DFT results

MACE-MPA-0 (machine-learned potential) run on CdHgPCl in P3m1 finished: E_form = -0.3 eV/atom
optB88-vdW run on La2MoSbTe2 in P-4m2 (remark: doubtful: it includes the strain energy of another functional's geometry) finished: E_form = -0.6 eV/atom
DFT-PBE run on Zn2NiO3 in P-3m1 finished: E_form = -1.0 eV/atom
DFT-PBEsol run on PbZn4Se5 in I4/mmm finished: E_form = -0.3 eV/atom
DFT-PBEsol run on InAl3C3 in P-6m2 finished: E_form = 0.3 eV/atom
DFT-r2SCAN run on ZnAl2P2I2 in P1 (remark: doubtful: it includes the strain energy of another functional's geometry) finished: E_form = -0.4 eV/atom
PBE+U run on pyrophanite (MnTiO3) in R-3 finished: E_form = -3.0 eV/atom [lab value: formation enthalpy = -1355.6 kJ/mol, or -2.81 eV/atom (298 K)]
DFT (LDA) run on La5Si3 in I4/mcm finished: E_form = -0.6 eV/atom
DFT-PBEsol run on RuCuAl4 in P4/mmm finished: E_form = -0.3 eV/atom
DFT-PBEsol run on ordered Ta0.5Nb0.5As in Pmm2 finished: E_form = -0.7 eV/atom
DFT (LDA) run on ordered ZrSe0.5Te1.5 in P3m1 (remark: doubtful: it includes the strain energy of another functional's geometry) finished: E_form = -0.9 eV/atom
AM05 run on zinc-blende SiGe in F-43m finished: E_form = 0.0 eV/atom
DFT-PBEsol run on rhombohedral LiNbO3 in R3c finished: E_form = -2.7 eV/atom [lab value: formation enthalpy = -1365.2 kJ/mol (hexagonal, 298 K)]
DFT (LDA) run on LiCdGa2 in P2/m (remark: doubtful: it includes the strain energy of another functional's geometry) finished: E_form = -0.1 eV/atom
DFT-PBEsol run on In3As2Sb in Imm2 finished: E_form = -0.1 eV/atom
DFT (LDA) run on ZrPtS2Se2 in P2/m (remark: doubtful: it includes the strain energy of another functional's geometry) finished: E_form = -1.0 eV/atom